Computed values

formula & system & theory & remark & result \\
\hline
atomic I adsorbed on Si-terminated tetragonal WSi2(112) precovered with 12.9 O per nm² & 1.24 nm² cell & rev-vdW-DF2 & the surface itself rearranges; may include a further rebuilding of the surface & q$_{ads}$ (Bader) -0.42 e; change in surface work function after adsorption 0.11 eV; top harmonic vibrational frequency of the adsorbed species 135 cm^-1 \\
Ir(CH$_{2}$CHCH$_{2}$)$_{2}$/Ir(100) adsorption system & - & rev-vdW-DF2 & - & q$_{ads}$ (Bader) -0.13 e; work function change upon adsorption at one adsorbate per 1.19 nm² -1.07 eV; top harmonic vibrational frequency of the adsorbed species 3007 cm^-1 \\
CH$_{3}$CH(CH$_{2}$)NC(CH$_{3}$)NCH(CH$_{3}$)CH$_{3}$/CoSi(100) adsorption system (Co/Si-terminated, precovered with 15.4 Si atoms nm⁻²) & in-plane cell area 1.56 nm² & rev-vdW-DF2 & the surface itself rearranges; the layer rearranges into a lower form than its reference; an adsorbed state may be short-lived; the layer is metastable & q$_{ads}$ (Bader) -1.47 e; change in surface work function after adsorption -1.11 eV; top harmonic vibrational frequency of the adsorbed species 3106 cm^-1 \\
Ti(NMe2)4 adsorbed on Si(110), with one H on each top Si atom & coverage 0.80 × 10¹⁴ cm⁻², molecular state & r²SCAN+rVV10 & - & adsorbate net charge from Bader analysis 0.00 e; change in vacuum level on adsorption -0.14 eV \\
CH$_{4}$/W$_{2}$N(001) (clean surface, tetragonal β-Mo$_{2}$N-type phase) & coverage 0.68 × 10¹⁴ cm⁻², molecular state & r²SCAN+rVV10 & the surface is metastable, as it has a lower form & adsorbate net charge from Bader analysis -0.02 e; Φ(with adsorbate) − Φ(without adsorbate) -0.22 eV \\
RuO$_{4}$ adsorbed on Ge(100)-(2×1) with one OH and one H per dimer, all OH on the same side of the row & coverage 0.78 × 10¹⁴ cm⁻², molecular state & r²SCAN+rVV10 & the gap nearly closes, so it's sensitive to the cell and method; at best metastable, as a reacted form is lower in r2SCAN+rVV10 & adsorbate net charge from Bader analysis -0.31 e; change in vacuum level on adsorption 0.47 eV \\
Ni(CH2CHCH2)Cp adsorbed on Al/Ni-terminated NiAl(110) precovered with 2.1 CH3CH(CH2)CH3 per nm² & in-plane cell area 0.94 nm² & rev-vdW-DF2 & - & q$_{ads}$ (Bader) -0.03 e; change in surface work function after adsorption -0.34 eV; top harmonic vibrational frequency of the adsorbed species 3151 cm^-1 \\
Cl$_{2}$ adsorbed on amorphous Al$_{2}$O$_{3}$ with 7.2 F per nm² & coverage 0.90 × 10¹⁴ cm⁻², molecular state & r²SCAN+rVV10 & one small patch, and a learned potential made the glass; the surface is metastable, as it has a lower form & adsorbate net charge from Bader analysis 0.01 e; change in vacuum level on adsorption -0.28 eV \\
SiCl4 adsorbed on Ni-terminated δ-Ni2Si(100) (axes b < a < c) precovered with 2.9 PF3 per nm² & 1.05 nm² cell & rev-vdW-DF2 & - & q$_{ads}$ (Bader) 0.04 e; change in surface work function after adsorption -0.46 eV; top harmonic vibrational frequency of the adsorbed species 605 cm^-1 \\
SiHCl$_{2}$ on Si-terminated Mo$_{3}$Si(110) with 3.7 preadsorbed N(CH$_{3}$)$_{2}$ per nm² & in-plane cell area 1.35 nm² & rev-vdW-DF2 & the search may have missed a lower arrangement of the layer & q$_{ads}$ (Bader) -0.59 e; change in surface work function after adsorption 0.69 eV; top harmonic vibrational frequency of the adsorbed species 1481 cm^-1 \\
atomic I adsorbed on Si-terminated tetragonal MoSi2(112) precovered with 9.7 CO per nm² & 1.24 nm² cell & rev-vdW-DF2 & the surface itself rearranges; the layer rearranges into a higher form than its reference, and a lower one may exist; an adsorbed state may be short-lived; the layer has a lower arrangement that the search missed; may include a further rebuilding of the surface & q$_{ads}$ (Bader) -0.39 e; change in surface work function after adsorption -0.60 eV; top harmonic vibrational frequency of the adsorbed species 147 cm^-1 \\
cyclo[CCCHCHCH] adsorbed on Al-terminated D0₂₃-ZrAl$_{3}$(110) & - & rev-vdW-DF2 & - & q$_{ads}$ (Bader) -2.32 e; work function change upon adsorption at one adsorbate per 1.47 nm² -0.15 eV; top harmonic vibrational frequency of the adsorbed species 3114 cm^-1 \\
MoO2(acac)2 adsorbed on Mo(110) precovered with 9.1 NH per nm² & 1.75 nm² cell, acac: acetylacetonate & rev-vdW-DF2 & the layer rearranges into a higher form than its reference, and a lower one may exist; the layer has a lower arrangement that the search missed & q$_{ads}$ (Bader) -2.55 e; change in surface work function after adsorption -0.09 eV; top harmonic vibrational frequency of the adsorbed species 3098 cm^-1 \\
CHCHCCH(O)CH$_{2}$CH$_{2}$CC/Rh(100) adsorption system & - & rev-vdW-DF2 & - & q$_{ads}$ (Bader) -1.17 e; work function change upon adsorption at one adsorbate per 1.16 nm² -0.90 eV; top harmonic vibrational frequency of the adsorbed species 2987 cm^-1 \\
adsorbed B$_{2}$H$_{6}$ on clean In$_{0.5}$Ga$_{0.5}$As(110) & coverage 0.69 × 10¹⁴ cm⁻², molecular state & r²SCAN+rVV10 & the alloy is an ordered stand-in & adsorbate net charge from Bader analysis 0.00 e; change in vacuum level on adsorption -0.20 eV \\
adsorbed SiHCl$_{3}$ on Si-terminated TaSi$_{2}$(10-12) carrying 7.9 pre-adsorbed Cl per nm² & in-plane cell area 1.53 nm² & rev-vdW-DF2 & the surface itself rearranges; the layer rearranges into a lower form than its reference; may include a further rebuilding of the surface & q$_{ads}$ (Bader) 0.00 e; change in surface work function after adsorption 0.13 eV; top harmonic vibrational frequency of the adsorbed species 2238 cm^-1 \\
O2 adsorbed on bare GaP(110) & coverage 0.80 per nm², intact & r²SCAN+rVV10 & at best metastable, as a reacted form is lower in r2SCAN+rVV10 & adsorbate net charge from Bader analysis -1.41 e; change in vacuum level on adsorption 0.17 eV; adsorbate spin magnetic moment from Hirshfeld partitioning (absolute value) 0.00 μ_B \\
Ru(Me-amd)2(CO)2 adsorbed on Ru(10-15) precovered with 5.9 CH3 per nm² & 1.69 nm² cell, Me-amd: N,N'-dimethylacetamidinate & rev-vdW-DF2 & the layer rearranges into a higher form than its reference, and a lower one may exist; the search may have missed a lower arrangement of the layer & q$_{ads}$ (Bader) -1.24 e; change in surface work function after adsorption -0.11 eV; top harmonic vibrational frequency of the adsorbed species 3087 cm^-1 \\
Ni(CH2CHCH2)2 adsorbed on Si-terminated NiSi2(111) precovered with 15.6 Ni per nm² & 1.15 nm² cell & rev-vdW-DF2 & an adsorbed state may be short-lived & q$_{ads}$ (Bader) -0.27 e; change in surface work function after adsorption -0.75 eV; top harmonic vibrational frequency of the adsorbed species 3106 cm^-1 \\
NO on fluorinated TiO$_{2}$(101) (anatase) carrying 5.2 terminal F and 5.2 bridging F per square nanometre & coverage 0.86 × 10¹⁴ cm⁻², molecular state & r²SCAN+rVV10 & the gap nearly closes, so it's sensitive to the cell and method & adsorbate net charge from Bader analysis 0.29 e; change in vacuum level on adsorption -0.77 eV; adsorbate spin magnetic moment from Hirshfeld partitioning (absolute value) 0.69 μ_B \\
SiH3(NMe2) adsorbed on AlN(10-10), with one NH2 on each top Al and one H on each top N & coverage 1.08 per nm², intact & r²SCAN+rVV10 & - & adsorbate net charge from Bader analysis -0.01 e; change in vacuum level on adsorption -0.15 eV \\
AlClI3 adsorbed on Al-terminated Ni2Al3(10-11) & - & rev-vdW-DF2 & an adsorbate has partly split; some starts fell apart, so it may be short-lived & q$_{ads}$ (Bader) -2.03 e; work function change upon adsorption at one adsorbate per 1.21 nm² 0.60 eV; top harmonic vibrational frequency of the adsorbed species 315 cm^-1 \\
SiH3N(CH3)2 adsorbed on Si-terminated CoSi2(111) precovered with 2.7 Me-amd per nm² & 1.49 nm² cell, Me-amd: N,N'-dimethylacetamidinate & rev-vdW-DF2 & an adsorbed state may be short-lived; the layer has a lower arrangement that the search missed & q$_{ads}$ (Bader) -0.01 e; change in surface work function after adsorption 0.13 eV; top harmonic vibrational frequency of the adsorbed species 3015 cm^-1 \\
monatomic hydrogen adsorbed on the (111) facet of NiSi terminated by both Ni and Si after uptake of 6.0 iodine adatoms per square nanometer & in-plane cell area 1.16 nm² & rev-vdW-DF2 & - & q$_{ads}$ (Bader) -0.62 e; change in surface work function after adsorption 0.17 eV; top harmonic vibrational frequency of the adsorbed species 2098 cm^-1 \\
BF$_{3}$ on fluorinated β-Ga$_{2}$O$_{3}$(010) (2.9 terminal F and 8.7 bridging F per nm²) & coverage 0.73 × 10¹⁴ cm⁻², molecular state & r²SCAN+rVV10 & the surface is metastable, as it has a lower form & adsorbate net charge from Bader analysis 0.02 e; change in vacuum level on adsorption 0.15 eV \\
atomic H adsorbed on Si-terminated PtSi(011) (axes b < a < c) precovered with 6.3 I per nm² & 1.58 nm² cell & rev-vdW-DF2 & the surface itself rearranges & q$_{ads}$ (Bader) -0.02 e; change in surface work function after adsorption -0.01 eV; top harmonic vibrational frequency of the adsorbed species 2011 cm^-1 \\
(110)-oriented RuAl with Al(CH$_{3}$CH(CH$_{2}$)CH$_{3}$)3Cl adsorbed on its Al/Ru-terminated surface & - & rev-vdW-DF2 & - & q$_{ads}$ (Bader) -0.54 e; work function change upon adsorption at one adsorbate per 1.77 nm² -0.13 eV; top harmonic vibrational frequency of the adsorbed species 3023 cm^-1 \\
Cp2Mg on the bare (100) face of Cu & coverage 0.99 × 10¹⁴ cm⁻², molecular state & r²SCAN+rVV10 & at best metastable, as a reacted form is lower in r2SCAN+rVV10 & adsorbate net charge from Bader analysis 0.04 e; Φ(with adsorbate) − Φ(without adsorbate) -1.14 eV \\
TiCpCl3 adsorbed on Si-terminated C54-TiSi2(111) precovered with 8.8 Si per nm² & 1.82 nm² cell & rev-vdW-DF2 & the search may have missed a lower arrangement of the layer & q$_{ads}$ (Bader) -0.10 e; change in surface work function after adsorption -0.10 eV; top harmonic vibrational frequency of the adsorbed species 3160 cm^-1 \\
CoCp2 adsorbed on chlorinated monoclinic HfO2(-111), with 2.3 terminal Cl and 6.9 bridging Cl per nm² & coverage 0.76 × 10¹⁴ cm⁻², molecular state & r²SCAN+rVV10 & the gap nearly closes, so it's sensitive to the cell and method & adsorbate net charge from Bader analysis 0.39 e; change in vacuum level on adsorption -1.47 eV; adsorbate spin magnetic moment from Hirshfeld partitioning (absolute value) 0.56 μ_B \\
SiMe3(NHSiMe3) adsorbed on fluorinated bixbyite Y2O3(111), with 3.1 bridging F per nm² & coverage 0.52 × 10¹⁴ cm⁻², molecular state & r²SCAN+rVV10 & - & adsorbate net charge from Bader analysis 0.00 e; change in vacuum level on adsorption -0.37 eV \\
H$_{2}$O on the Al/Rh-terminated (110) surface of RhAl at an initial O coverage of 8.9 atoms nm⁻² & in-plane cell area 1.01 nm² & rev-vdW-DF2 & the surface itself rearranges; may include a further rebuilding of the surface & q$_{ads}$ (Bader) 0.00 e; change in surface work function after adsorption -0.61 eV; top harmonic vibrational frequency of the adsorbed species 3509 cm^-1 \\